First-principles data

α-SnO (space group P4/nmm, No. 129), 2D form, 1-layer-thick film
functional: vdW-DF-C09
cleaving energy: 0.62 J m⁻²

tetradymite-type Sb2SeTe2, 2D form, 3 ML
functional: PBE+D3(BJ)
cleaving energy: 0.46 J m⁻²

Sb2S3 (space group R-3m, No. 166), 2D form, 3 ML
functional: PBE+D3(BJ)
cleaving energy: 0.36 J m⁻²

HfZrO3Te (space group Pmm2), sheet, 1 layer
functional: PET-OMat-S+D3(BJ) (machine-learned potential)
cleaving energy: 0.46 J m⁻²

ordered MoS1.5Se0.5 (space group C2/m, No. 12), 2D form, 3 ML
functional: r2SCAN+D3(BJ)
cleaving energy: 0.46 J m⁻²

RuOCl2 (space group Immm, No. 71), 2D form, 2 ML
functional: PBE+D3(BJ)
remark: doubtful
cleaving energy: 0.16 J m⁻²

Pt3SeS5 (space group R3), sheet, 2 layers
functional: MACE-MPA-0+D3(BJ) (machine-learned potential)
cleaving energy: 0.66 J m⁻²

FeTaSe4 (space group Cm), sheet, 1 layer
functional: r2SCAN+rVV10
cleaving energy: 0.34 J m⁻²

rucklidgeite (Bi2PbTe4), 2D form, 2 ML
functional: rVV10
cleaving energy: 0.44 J m⁻²

ZrVAs2Cl2 (space group Pm), sheet, 1 layer
functional: PBE+D3(BJ)
cleaving energy: 0.45 J m⁻²

Hf2ZrSe6 (space group R-3), sheet, 1 layer
functional: PBE+D3(BJ)
cleaving energy: 0.43 J m⁻²

ZrTiSeS5 (space group Pm), sheet, 1 layer
functional: PET-OMAD-S+D3(BJ) (machine-learned potential)
cleaving energy: 0.64 J m⁻²

Pt3SnS8 (space group P-3m1, No. 164), 2D form, 2 ML
functional: PET-OMat-S+D3(BJ) (machine-learned potential)
cleaving energy: 0.50 J m⁻²

ordered SnS1.4Se0.6 (space group Cm, No. 8), 2D form, 1-layer-thick film
functional: PBE+D3(BJ)
cleaving energy: 0.34 J m⁻²

TaHfTe4 (space group P2/m, No. 10), 2D form, 4 ML
functional: r2SCAN+D3(BJ)
cleaving energy: 0.41 J m⁻²

Pd3P2S8 (space group P-3m1), sheet, 2 layers
functional: LDA
cleaving energy: 0.48 J m⁻²

alpha-PbO, 2D form, 1-layer-thick film
functional: rev-vdW-DF2
cleaving energy: 0.28 J m⁻²

1T-CoTe2, 2D form, 2 ML
functional: PBE+D2
cleaving energy: 0.80 J m⁻²

BN (space group P-6m2, No. 187), 2D form, 3 ML
functional: LDA
cleaving energy: 0.16 J m⁻²

InPN2 (space group P3m1, No. 156), 2D form, 3 ML
functional: PBE+D3(BJ)
cleaving energy: 0.41 J m⁻²

ordered W0.5Mo0.5S2 (space group Pmma, No. 51), 2D form, 2 ML
functional: PET-OMat-S+D3(BJ) (machine-learned potential)
cleaving energy: 0.52 J m⁻²

4H-SnSe2 (space group P63mc), sheet, 3 layers
functional: RPBE+D3
cleaving energy: 0.28 J m⁻²

ZrSSe (space group P-3m1), sheet, 4 layers
functional: LDA
cleaving energy: 0.24 J m⁻²

ZrTe2 (space group P-3m1, No. 164), 2D form, 2 ML
functional: PBE+D3(BJ)
cleaving energy: 0.59 J m⁻²

ZrSnSe4 (space group P2/m), sheet, 2 layers
functional: LDA
cleaving energy: 0.32 J m⁻²

ordered InSe0.5S0.5 (space group R3m, No. 160), 2D form, 2 ML
functional: SevenNet-l3i5+D3(BJ) (machine-learned potential)
cleaving energy: 0.27 J m⁻²

WSSe (space group Pm, No. 6), 2D form, 2 ML
functional: r2SCAN+D3(BJ)-ATM
cleaving energy: 0.34 J m⁻²

ordered InTe0.25Se0.25S0.5 (space group Cm, No. 8), 2D form, 1-layer-thick film
functional: PET-MAD-S 1.6+D3(BJ) (machine-learned potential)
cleaving energy: 0.28 J m⁻²

3R-MoS2, 2D form, 4 ML
functional: LDA
cleaving energy: 0.33 J m⁻²

Sn2TeS2Se (space group Cm), sheet, 1 layer
functional: PBE+D3(BJ)
cleaving energy: 0.36 J m⁻²

PtZrS2Se2 (space group Pm, No. 6), 2D form, 4 ML
functional: MACE-MPA-0+D3(BJ) (machine-learned potential)
cleaving energy: 0.59 J m⁻²

MoSnS4 (space group Pmmn, No. 59), 2D form, 1-layer-thick film
functional: LDA
cleaving energy: 0.35 J m⁻²